Computed values

[DFT-r2SCAN] pentatitanium trisilicide in P63/mcm, Mn5Si3-type structure, in tension along [0001], other stresses relaxed (remark: run without spin, though a magnetic state lies lower at the highest stress): transverse strain along [2-1-10] at 1% tensile strain = -0.1 %, transverse strain along [2-1-10] at 2.5% tensile strain = -0.3 %, transverse strain along [2-1-10] at 5% tensile strain = -0.6 %, transverse strain along [2-1-10] at 7.5% tensile strain = -0.9 %
[DFT-r2SCAN] W5Si3 in I4/mcm, W5Si3-type structure, in tension along [100], other stresses relaxed: transverse strain along [010] at 15% tensile strain = -4.4 %, transverse strain along [010] at 17.5% tensile strain = -5.1 %, transverse strain along [010] at 20% tensile strain = -5.7 %, transverse strain along [010] at 22.5% tensile strain = -6.4 %, transverse strain along [010] at 25% tensile strain = -7.0 %
[DFT-r2SCAN] tungsten in Im-3m, ordered alloy with Ta substituting for 1 of 16 W atoms, neutral W15Ta cell of symmetry Pm-3m, in tension along [100], other stresses relaxed: ε_trans (⊥ load, ⊥ [010]) at ε_axial = +1% = -0.3 %, ε_trans (⊥ load, ⊥ [010]) at ε_axial = +2.5% = -0.6 %, ε_trans (⊥ load, ⊥ [010]) at ε_axial = +5% = -1.3 %, ε_trans (⊥ load, ⊥ [010]) at ε_axial = +7.5% = -2.0 %, ε_trans (⊥ load, ⊥ [010]) at ε_axial = +10% = -2.7 %, ε_trans (⊥ load, ⊥ [010]) at ε_axial = +12.5% = -3.5 %
[DFT-r2SCAN] aluminum arsenide in F-43m, in compression along [111], other stresses relaxed (remark: past the first instability in r2SCAN): lateral strain normal to both the load axis and [1-10] at 20% axial compression = 5.2 %, lateral strain normal to both the load axis and [1-10] at 22% axial compression = 5.8 %, lateral strain normal to both the load axis and [1-10] at 23.1% axial compression = 6.2 %, lateral strain normal to both the load axis and [1-10] at 24% axial compression = 6.5 %, lateral strain normal to both the load axis and [1-10] at 25% axial compression = 7.0 %, lateral strain normal to both the load axis and [1-10] at 26% axial compression = 7.4 %
[DFT-r2SCAN] indium arsenide in F-43m, under a constant hydrostatic pressure of 4 GPa, in tension along [100], other stresses relaxed, stress and strain counted from the hydrostatic state (remark: past the first instability in r2SCAN): transverse strain along [010] at 22.5% tensile strain = -6.7 %, transverse strain along [010] at 25% tensile strain = -7.3 %, transverse strain along [010] at 27.5% tensile strain = -8.0 %, transverse strain along [010] at 30% tensile strain = -8.9 %, transverse strain along [010] at 32.5% tensile strain = -9.8 %, transverse strain along [010] at 35% tensile strain = -11.2 %
[DFT-r2SCAN] ruthenium in P63/mmc, ordered alloy with S substituting for 1 of 16 Ru atoms, neutral Ru15S cell of symmetry Pm, in tension along [0001], other stresses relaxed (remark: the cell distorts with no load, and only one orientation of that was followed): ε_trans (⊥ load, ⊥ [2-1-10]) at ε_axial = +10% = -2.4 %, ε_trans (⊥ load, ⊥ [2-1-10]) at ε_axial = +12.5% = -3.0 %
[DFT-r2SCAN] Al3Sc in Pm-3m, L12 structure, under a constant hydrostatic pressure of 8 GPa, in tension along [100], other stresses relaxed, stress and strain counted from the hydrostatic state: ε_trans (⊥ load, ⊥ [010]) at ε_axial = +15% = -2.5 %
[DFT-r2SCAN] BeSe in F-43m, in tension along [100], other stresses relaxed (remark: past the first instability in r2SCAN): transverse strain along [010] at 30% tensile strain = -3.8 %, transverse strain along [010] at 32.5% tensile strain = -3.8 %, transverse strain along [010] at 35% tensile strain = -3.8 %, transverse strain along [010] at 37.5% tensile strain = -3.7 %, transverse strain along [010] at 40% tensile strain = -3.5 %, transverse strain along [010] at 42.5% tensile strain = -3.4 %
[DFT-PBEsol] equiatomic iron-cobalt in Pm-3m, in tension along [100], other stresses relaxed: transverse strain along [010] at 12.5% tensile strain = -5.0 %, transverse strain along [010] at 13.1% tensile strain = -5.3 %, transverse strain along [010] at 13.8% tensile strain = -5.6 %, transverse strain along [010] at 15% tensile strain = -6.3 %
[DFT-r2SCAN] germanium in Fd-3m, ordered alloy with P substituting for 1 of 16 Ge atoms, neutral Ge15P cell of symmetry R3m, in tension along [111], other stresses relaxed: transverse strain along [1-10] at 1% tensile strain = -0.3 %, transverse strain along [1-10] at 2.5% tensile strain = -0.6 %, transverse strain along [1-10] at 5% tensile strain = -1.0 %, transverse strain along [1-10] at 7.5% tensile strain = -1.3 %, transverse strain along [1-10] at 10% tensile strain = -1.6 %, transverse strain along [1-10] at 12.5% tensile strain = -1.8 %
[r2SCAN+rVV10] SnS2 in P-3m1, 1T polytype, in tension along [2-1-10], other stresses relaxed (remark: past the first instability in r2SCAN+rVV10): transverse strain along [01-10] at 32.5% tensile strain = -6.5 %, transverse strain along [01-10] at 35% tensile strain = -6.7 %
[DFT-r2SCAN] gallium arsenide in F-43m, ordered alloy with Sn substituting for 1 of 8 Ga atoms, neutral Ga7SnAs8 cell of symmetry F-43m, in tension along [111], other stresses relaxed: transverse strain along [1-10] at 1% tensile strain = -0.3 %, transverse strain along [1-10] at 2.5% tensile strain = -0.7 %, transverse strain along [1-10] at 5% tensile strain = -1.2 %, transverse strain along [1-10] at 7.5% tensile strain = -1.6 %, transverse strain along [1-10] at 10% tensile strain = -1.9 %, transverse strain along [1-10] at 12.5% tensile strain = -2.2 %
[DFT-r2SCAN] Y2O3 in Ia-3, bixbyite-type structure, in tension along [100], other stresses relaxed: ε_trans (⊥ load, ⊥ [010]) at ε_axial = +15% = -3.7 %, ε_trans (⊥ load, ⊥ [010]) at ε_axial = +17.5% = -3.9 %
[DFT-r2SCAN] zirconium carbide in Fm-3m, in tension along [111], other stresses relaxed (remark: past the first instability in r2SCAN): transverse strain along [1-10] at 17.5% tensile strain = -2.4 %, transverse strain along [1-10] at 20% tensile strain = -2.7 %, transverse strain along [1-10] at 22.5% tensile strain = -2.9 %, transverse strain along [1-10] at 25% tensile strain = -3.2 %, transverse strain along [1-10] at 27.5% tensile strain = -3.5 %, transverse strain along [1-10] at 30% tensile strain = -3.7 %
[DFT-r2SCAN] dititanium nitride in P42/mnm, anti-rutile-type structure, in tension along [001], other stresses relaxed: transverse strain along [100] at 1% tensile strain = -0.2 %, transverse strain along [100] at 2.5% tensile strain = -0.5 %, transverse strain along [100] at 5% tensile strain = -1.0 %, transverse strain along [100] at 7.5% tensile strain = -1.5 %, transverse strain along [100] at 10% tensile strain = -2.0 %, transverse strain along [100] at 12.5% tensile strain = -2.6 %
[DFT-r2SCAN] ruthenium monosilicide in Pm-3m, in tension along [210], other stresses relaxed: transverse strain along [001] at 1% tensile strain = -0.1 %, transverse strain along [001] at 2.5% tensile strain = -0.3 %, transverse strain along [001] at 5% tensile strain = -0.5 %
[DFT-r2SCAN] zinc sulfide in F-43m, in tension along [110], other stresses relaxed: transverse strain along [001] at 15% tensile strain = -10.4 %, transverse strain along [001] at 17.5% tensile strain = -12.4 %, transverse strain along [001] at 20% tensile strain = -14.3 %, transverse strain along [001] at 22.5% tensile strain = -16.4 %, transverse strain along [001] at 25% tensile strain = -18.3 %, transverse strain along [001] at 27.5% tensile strain = -20.2 %
[DFT-r2SCAN] beryllium oxide in P63mc, wurtzite structure, in tension along [0001], other stresses relaxed: transverse strain along [2-1-10] at 11.2% tensile strain = -0.9 %, transverse strain along [2-1-10] at 12.5% tensile strain = -0.9 %
[DFT-r2SCAN] platinum cobalt oxide in R-3m, delafossite structure, in tension along [10-10], other stresses relaxed: transverse strain along [-12-10] at 15% tensile strain = -3.1 %, transverse strain along [-12-10] at 17.5% tensile strain = -3.4 %, transverse strain along [-12-10] at 20% tensile strain = -3.6 %, transverse strain along [-12-10] at 22.5% tensile strain = -3.8 %, transverse strain along [-12-10] at 25% tensile strain = -3.9 %